Simulation summary

* rhombohedral C4 Hf1 Mo1 Zr2 (R3m), (11-20) slab, 4.8 Å thick: GGA-PBEsol (remark: doubtful) electronic density of states near the Fermi level (within about 0.2 eV) 0.487 states/eV per atom
* cubic Ir3 Mn1 (Pm-3m), (111) slab, 8.7 Å thick: DFT-LDA work function Φ 5.61 eV
* Heusler HfPd2Sn, (110) slab, 9.2 Å thick: optB88-vdW work function Φ 4.43 eV
* Sr2LaFe3O9 (P-3m1): r²SCAN lattice parameter a 5.444 Å, unit-cell parameter c 6.662 Å